DFT results

We ran r2SCAN+rVV10 on a free-standing (110) slab of monoclinic (P21/c) Hf0.5Zr0.5O2 with 8 cation layers (Hf and Zr ordered on alternating planes, unpassivated) (remark: not checked against measurements) and found that its ⟨M–O⟩ bond length of 2-coordinated O at the lower-vacuum-level termination is 1.99 angstrom, its average net charge from Bader partitioning for oxygen bonded to 2 cations at the surface with the lower vacuum energy level is -1.24 e, its ⟨M–O⟩ bond length of 3-coordinated O at the lower-vacuum-level termination is 2.11 angstrom and its average net charge from Bader partitioning for oxygen bonded to 3 cations at the surface with the lower vacuum energy level is -1.31 e.

We ran r2SCAN+rVV10 on a free-standing (-101) slab of monoclinic (P21/c) HfO2 with 4 cation layers (before adsorption) (remark: not checked against measurements; the film left that phase as it relaxed, and what it became depends on the search) and found that its average surface M–O_2c bond length is 2.00 angstrom, its Bader partial charge averaged over surface oxygen atoms bridging 2 cations is -1.29 e, its average surface M–O_3c bond length is 2.10 angstrom and its Bader partial charge averaged over surface oxygen atoms bridging 3 cations is -1.29 e.

When a substrate-free ZrO2 film with a thickness of 8 cation layers, cut parallel to the (101) plane of the polar Pca21 crystal (polar axis: c, supercell: 1×2, negative-to-positive face transfer: 1 O²⁻ per 74 Å²) is calculated with r2SCAN+rVV10 (remark: not checked against measurements), the average bond length d_avg of O coordinated to 2 metal atoms at the surface with negative polarization charge is 2.03 angstrom, the mean Bader charge q_B of oxygen with 2 cation neighbours at the negatively polarised face is -1.28 e, the average bond length d_avg of O coordinated to 3 metal atoms at the surface with negative polarization charge is 2.14 angstrom and the mean Bader charge q_B of oxygen with 3 cation neighbours at the negatively polarised face is -1.32 e.